First-principles data

1. ferroelectric Pca2_1 Hf0.5Zr0.5O2(111) film sandwiched between Ru(0001) electrodes under short-circuit conditions, 6 cation planes thick, ordered alloy, hcp Ru strained to fit the film, abrupt single-domain model, polarization counted from cubic fluorite, with Zn in place of all the outermost cations and 1 O removed for each outermost cation at its top interface: LDA on r2SCAN+rVV10 geometries (remark: not checked against measurements; such voltages were far off in lab checks, mostly with the wrong sign) built-in potential difference at zero D field (electron SBH, top minus bottom) 0.84 V
2. hexagonal La2O3 in P-3m1, Cr on La's site, charge 0, spin 3/2, about Cs symmetry, nucleus: O with 1 Cr at 1.93 Å and 3 La at 2.46 to 2.56 Å, 1.93 Å from the atom with the most spin, mean of 2 alike: PBEsol on HSE06 geometries ¹⁷O isotropic hyperfine coupling constant -0.57 MHz, electron–nuclear dipolar coupling constant T for ¹⁷O (A∥ = A_iso + 2T) 3.49 MHz, oxygen-17 quadrupole coupling constant (QCC) -2.62 MHz, integrated spin magnetization in the atom's Voronoi volume 0.064 electrons
3. GaN, pair made of calcium substituting for gallium and lithium substituting for gallium, charge -2, spin 1/2, about Cs symmetry, nucleus: Ga with 4 N at 1.94 to 1.96 Å, 3.35 Å from the atom with the most spin: DFT-HSE06 (remark: the isotropic part lacks core polarization) ⁶⁹Ga isotropic hyperfine coupling -6.04 MHz, ⁶⁹Ga anisotropic hyperfine parameter b (A∥ = a + 2b) 0.48 MHz
4. AlN, pair made of hafnium substituting for aluminum and magnesium substituting for aluminum, charge -1, spin 1/2, about Cs symmetry, nucleus: Al with 4 N at 1.87 to 1.90 Å, 5.27 Å from the atom with the most spin: DD-PBE0 on HSE06 geometries ²⁷Al C_Q 2.20 MHz, integrated spin magnetization in the atom's Voronoi volume 0.009 electrons
5. Si vacancy close to the SiO2/strained Si0.75Ge0.25(110) interface (in-plane lattice constant of Si), at a depth of 8.7 Å in the Si0.75Ge0.25 from interface 1, with 3 Ge + 1 Si as nearest neighbors: DFT-HSE06 (remark: one site in one model; this method missed its lab check) vertical transition level relative to the valence band maximum of Si0.75Ge0.25, q = 0 → -1 0.73 eV, Franck-Condon shift in the final state of the 0 → -1 charge transition 0.13 eV, vertical transition level relative to the valence band maximum of Si0.75Ge0.25, q = -1 → 0 0.39 eV, Franck-Condon shift in the final state of the -1 → 0 charge transition 0.20 eV, ΔQ = (Σ m_i ΔR_i²)^½ between charge states 0 and -1 3.7 amu^½ Å
6. α-cristobalite SiO2(101) slab bearing 4.9 single silanols (≡Si-OH) per square nanometer of surface, band of the symmetric Zr-C stretch of CH bonded to two C and Zr (mixed with the skeletal bend at Zr bonded to five C, two N and O; one mode per cell) at the reacting site after the step O-SiMe3* + ZrCp(NMe2)3 → O-Zr(C5H5)(NMe2)2* + SiMe3(NMe2) (earlier: SiMe3(NMe2) binds at O-H and loses NMe2 as HNMe2), cell area 1.6 nm²: rev-vdW-DF2 (remark: such values missed their lab check in r2SCAN+rVV10; the product may have lower forms; less sure, as it couples to atoms that were held) harmonic frequency ω 319 1/cm
7. wet-etch step in which HF in water breaks the Al-P bond of the AlP cluster model Al(OH)2(H2O)-PH2, 3 added explicit waters, c(etchant) = 1 mol/L, via initial addition of the new group to the metal: B3LYP-D4/C-PCM (remark: this method missed its lab check; the metal has fewer neighbors than in many solids, so may react far more easily than its film; the metal may hold too few waters; ωB97M-V's barriers on metals are below measured ones) G(top) − G(bottom) at 25 °C for the two points that set the ωB97M-V barrier 33.2 kJ/mol
8. amorphous ternary oxide containing indium and zinc in a mole ratio of 1 to 2, O atom (bonded to 2 In and 2 Zn at 1.95 to 2.48 Å), melt-quench model no. 6, without defects: r2SCAN with semicore states (remark: such values missed their lab check; a learned potential made the glass) oxygen-17 quadrupolar coupling C_Q 2.04 MHz
9. amorphous SiO2 capped with amorphous Al2O3, Si atom (bonded to 3 O at 1.61 to 1.72 Å; 1.4 Å from the defect's centre; 6.5 Å into the amorphous SiO2 from the other interface) at an O vacancy (charge 0; 5.9 Å into the amorphous SiO2 from the interface) in a stack: r2SCAN ΔSCF on HSE06 geometries (remark: atoms' shifts narrowly missed their lab check; one small model of the interface; the frozen core made Si's shifts 12% too large in test molecules) ΔE_B(Si 2p) relative to the same atom in the defect-free system -0.97 eV
10. polar orthorhombic (Pca21) ZrO2 with N on 3.12% of the anion sites and compensating vacancies on 1.56% of the O sites, (001) film at -2% biaxial strain, Zr32O61N2 cell, uniform polarization reversal with the polar and spacer layers swapping roles: r2SCAN+rVV10 mean anion displacement relative to the cations 0.576 angstrom, effective charge of an anion over its travel -2.08 e
11. Hf-substituted GaN (P63mc, Ga-site dopant fraction 1.39%, dopant density 6.1×10²⁰ cm⁻³), periodic dopants in the neutral charge state, lattice vectors of the r2SCAN-relaxed undoped host, spin-orbit effects omitted: DFT-r2SCAN (remark: not checked against measurements) ratio of free-electron concentration to dopant concentration 1
12. reaction RuCp2* → Ru(cyclo[CCHCHCHCH])(Cp)* + H* on Al-terminated RuAl(100) precovered with 22.3 Ru per nm², surface cell area 1.61 nm²: optB88-vdW//rev-vdW-DF2 (remark: the same calculation in rev-vdW-DF2 missed its lab check on clean surfaces' barriers; an adsorbate's ring lies on the surface, and has nearly left its metal; it may split as it lands; the program warned about an electronic state; the search may have missed a lower arrangement of the layer) E_TS − E_IS, with the adsorbed reactant as initial state 1.08 eV